First-principles data

According to HSE06 hybrid DFT, an interstitial hydrogen atom next to a vacant oxygen site in zirconium silicate (ZrSiO<sub>4</sub>) (No. 141) (charge -2, spin 1/2, about C1 symmetry, nucleus: O with 1 Si at 1.62 Å and 2 Zr at 2.19 to 2.21 Å, 3.71 Å from the atom with the most spin) has a l = 1 component of the spin population in the atom's PAW sphere of 0.007 electrons.

At the RPBE level, Hf/Rh(100), single adatom at a close-packed step (remark: the same calculation in r2SCAN+rVV10 missed its lab check on barriers) shows a terrace migration energy for hopping, upper terrace of 0.945 eV, a hopping activation energy along the base of the step of 0.598 eV, a downhill hopping barrier across the step, from the upper edge of 1.570 eV, a ΔE<sub>ES</sub> for the hopping mechanism, E<sub>TS</sub>(descent) − E<sub>TS</sub>(terrace) of 0.834 eV, a step-descent barrier by exchange, from the upper step edge of 0.841 eV and a ΔE<sub>ES</sub> for the exchange mechanism, E<sub>TS</sub>(descent) − E<sub>TS</sub>(terrace) of 0.106 eV.

At the r2SCAN+rVV10 level, the band of the symmetric C-H stretch of CH3 bonded to Si (3 modes per cell) at the reacting site before the step O-SiMe3* + AlMe3 → O-AlMe2* + SiMe4 (earlier: SiMe3(NMe2) binds at O-H and loses NMe2 as HNMe2) on α-Al<sub>2</sub>O<sub>3</sub>(0001) (hydroxylated, bridging OH: 15.3 nm⁻²) (supercell cross-section 1.4 nm²) shows a d<sub>avg</sub> of the bonds involved in the stretching mode of 1.095 Å and an axial component of the bond's Cartesian interatomic force constant of 29.8 eV/Å².

According to RPBE//rev-vdW-DF2, the reaction RhF6* → RhF5* + F* on Si-terminated MnP-type RhSi(011) (axes b < a < c) precovered with 12.6 Si per nm² (1.58 nm² cell) (remark: the surface itself rearranges; the layer rearranges into a higher form than its reference, and a lower one may exist; the search may have missed a lower arrangement of the layer; no saddle was found on the path; the clean surface's value is doubtful; further bonds break past the saddle) has a gas-referenced peak energy of the proposed pathway relative to that on the bare surface of -1.31 eV.

At the PBEsol on HSE06 geometries level, an N dangling bond (backed by two Si) with added F (charge 0; 2.1 Å into the amorphous SiO2 from the interface; nearest its centre are F at 0.7 Å, N at 0.7 Å and Si at 2.1 Å) in a stack of N-incorporated SiO<sub>2</sub> on Si(001) (remark: atoms' shifts narrowly missed their lab check; one small model of the interface) shows a defect-induced initial-state Si 2p core-level shift for one atom 3.4 Å from the defect center of -0.11 eV, a defect-induced initial-state Si 2p core-level shift for one atom 3.5 Å from the defect center of 0.05 eV, a defect-induced initial-state Si 2p core-level shift for one atom 3.6 Å from the defect center of -0.10 eV and a defect-induced initial-state Si 2p core-level shift for one atom 4.0 Å from the defect center of -0.05 eV.

According to r2SCAN+rVV10, a shorted capacitor of wurtzite ZnO (0001) between WSi2(110) electrodes (8 cation planes thick, tetragonal WSi2 strained to fit the film, abrupt single-domain model) (remark: not checked against measurements; the electrode is strained by up to 5.8%; carriers spilled into the film in r2SCAN+rVV10, so barriers and fields reflect a pinned band edge, not the interface) has a zero-field out-of-plane polarisation of the structure at the film centre, referenced to the layered hexagonal structure of 88.4 μC cm⁻² and an electric displacement at the centre of the film of 91.2 μC cm⁻².

According to HSE06 hybrid DFT, a vacant oxygen site next to a lanthanum-for-hafnium substitution in hafnon (hafnium silicate) (charge +2, spin 1/2, about C1 symmetry, nucleus: O with 1 Si at 1.65 Å and 2 Hf at 2.16 to 2.28 Å, 2.28 Å from the atom with the most spin) (remark: the defect's images may have set the spin's place) has a smallest-magnitude principal value of the ¹⁷O hyperfine tensor of 0.44 MHz, a ¹⁷O A-tensor eigenvalue of intermediate magnitude of 1.73 MHz, a principal component of A(¹⁷O) with the largest absolute value of -151 MHz and a core spin-polarisation contribution to A<sub>iso</sub>(¹⁷O) of 42.8 MHz.

At the r2SCAN meta-GGA level, an In atom (bonded to 6 O; 3.45 Å from the defect) at interstitial H (charge +1; as a hydroxyl; nearest metals In at 2.6 Å, In at 2.7 Å, In at 2.8 Å, In at 2.9 Å and In at 3.1 Å) in amorphous In-Zn-O with In:Zn = 5:1 (remark: not checked against measurements; a learned potential made the glass; without the cell's charged background, about 0.2 eV higher per unit of positive charge; with the core hole its sign may differ) shows an initial-state In 1s core-level shift (CLS) from the mean In binding energy in the defect-free film of -0.33 eV and an In 1s binding energy shift without final-state effects, relative to the same atom in the absence of the defect of 0.07 eV.